DFT results

We ran GGA-PBEsol on InAsO4 in #82 and found that its G_H is 6.23 GPa, its Hill Young's modulus E_H is 16.42 GPa, its stiffness matrix element C11 is 33.43 GPa, its stiffness matrix element C12 is 4.09 GPa and its stiffness matrix element C13 is 13.02 GPa. We ran HISS on Ga3AlP2AsSb in #25 and found that its G_H is 51.84 GPa, its Hill Young's modulus E_H is 128.2 GPa, its maximum zone-centre vibrational frequency of the computational cell is 419.4 cm⁻¹, its ΔE_mix vs. Pmm2 Ga4P2AsSb and Pmm2 Al4P2AsSb is -7.166 meV/atom, its ν_VRH is 0.236 and its theoretical Vickers hardness (H_v, empirical model) is 7.828 GPa. We ran PET-OMat-S (machine-learned potential) on CaScCo2Pb2 in P-3m1 and found that its G_H is 32.26 GPa, its Hill Young's modulus E_H is 82.01 GPa, its stiffness matrix element C11 is 127.4 GPa, its stiffness matrix element C12 is 43.37 GPa, its stiffness matrix element C13 is 37.99 GPa and its stiffness matrix element C33 is 69.24 GPa. When ordered Ga0.2Al0.8Sb in #119 is calculated with PET-OMAD-S (machine-learned potential), the G_H is 28.59 GPa, the Hill Young's modulus E_H is 71.37 GPa, the stiffness matrix element C11 is 91.10 GPa, the stiffness matrix element C12 is 16.10 GPa, the stiffness matrix element C13 is 34.36 GPa and the stiffness matrix element C33 is 73.64 GPa.